[DFT-PBE] trigonal Ni₂In₃(0001) slab (P3̄m1, no. 164), film 16.1 angstroms in thickness: surface energy = 1.01 J m-2
[DFT-PBE] PtNiGe2 (P21/m), (010) surface, 7.2 Å film (remark: doubtful: it includes the strain energy of another functional's geometry): surface energy = 1.26 J m-2
[SevenNet-0 (machine-learned potential)] ScVGe4 (F222), (110) surface, 4.3 Å film: surface energy = 0.78 J m-2
[PET-OMat-S+D3(BJ) (machine-learned potential)] trigonal lithium indium ditelluride (LiInTe₂) (P3m1, no. 156), (112̄0)-oriented surface, film 4.6 angstroms in thickness: surface energy = 0.34 J m-2
[DFT (r2SCAN)] rhombohedral Ge₄Si₃C(112̄0) slab (R3m, no. 160), film 7.5 angstroms in thickness: surface energy = 0.85 J m-2
[DFT-PBE] GaAlPSb (R3m), (11-20) surface, 8.2 Å film (remark: doubtful: it includes the strain energy of another functional's geometry): surface energy = 0.53 J m-2
[DFT (LDA)] Al3As2Sb (P3m1), (11-20) surface, 8.3 Å film (remark: doubtful: it includes the strain energy of another functional's geometry): surface energy = 0.79 J m-2
[PET-OMat-S (machine-learned potential)] B2NP (R3m), (11-20) surface, 8.6 Å film: surface energy = 0.38 J m-2